DFT results

compound; symmetry; case; method; remark; result
N2H4 adsorbed on bare Ge(100), with buckled dimers (p(2×2)); -; coverage 0.78 per nm², intact; r2SCAN+rVV10; this method missed its lab check; E_ads (negative for stable adsorption) -1.45 eV
amorphous Al2O3 with 7.2 F per nm²; -; reaction Al(C2H5)* + F* + Zn(C2H5)2(g) → Al(C2H5)2* + ZnF(C2H5)(g) at a top Al atom (originally bonded to 2 O and 2 F), 1.11 nm² cell; HSE06-D3(BJ)//r2SCAN+rVV10; "not checked against measurements; a state may be metastable; one patch of a glass that a learned potential made; the surface is metastable, as it has a lower form"; energy of reaction for ligand uptake 1.07 eV
amorphous InGaZnO4 (cooled at 270 K/ps); -; O atom (bonded to 2 In and 2 Zn at 1.95 to 2.24 Å), defect-free, quenched sample 5; r2SCAN meta-GGA; "such values missed their lab check; a learned potential made the glass"; "¹⁷O quadrupole coupling C_Q (eQV_zz/h) -2.71 MHz; ηQ 0.18"
conversion of surface-bound cyclo[C(C)CHCHCHCH] to cyclo[C(C)CCHCHCH] by O adatoms, with OH* as co-product, on Ir(111); -; -; r2SCAN+rVV10//rev-vdW-DF2; not checked against measurements; ΔE_rxn (species adsorbed separately) 0.63 eV
elemental silicon; -; nearest-neighbor B_Si–Ga_Si pair, charge -1, spin 1/2, about C3v symmetry, nucleus: Si with 4 Si at 2.36 to 2.37 Å, 5.77 Å from the atom with the most spin, mean of 3 alike; HSE06 hybrid DFT; "probably depends on the cell's size; the isotropic part lacks core polarization"; "²⁹Si a_iso -2.75 MHz; anisotropic part b of the silicon-29 hyperfine interaction (where A∥ = a + 2b) -1.47 MHz"
Mo; Im-3m; free-standing 0.63 nm thick (100) film, 4 atomic layers, with 10.1 Cl atoms/nm² adsorbed in an ordered layer on the top face, 300 K, current along [011]; PBEsol on rescaled r2SCAN geometries; "not checked against measurements; the adsorbed atoms are so close that they probably repel and overlap"; "ballistic-limit G/W 5.57 G₀/nm; area-normalized ballistic conductance 0.690 ×10¹⁵ S/m²; per-area ballistic conductance ratio (G/A)/(G/A)_bulk 0.559; electrical conductivity normalized to the bulk value for the same constant relaxation time 0.330"
non-crystalline SiO₂ carrying 4.1 OH per nm² of surface; -; "N atom (in C8H25MoN4; bonded to 2 C and Mo; one of 3 alike) of reacted Mo(NMe2)4 (turned into C8H25MoN4 (with H from the slab, on O)), coverage = 0.69/nm2"; r2SCAN ΔSCF on r2SCAN+rVV10 geometries; "its lab check passed, but had no case like this; one small patch, and a learned potential made the glass; the surface is metastable, as it has a lower form; other products may be lower"; BE(N 1s) relative to E_vac of the surface prior to adsorption (single-line experimental calibration) 402.97 eV
gas-phase ion-pair formation e⁻ + Zr(OtBu)3 → Zr(OtBu)2⁺ + OtBu⁻ + e⁻; -; -; ωB97M-V//ωB97X-D3(BJ); not checked against measurements; 0 K thermochemical limit for the reaction 8.99 eV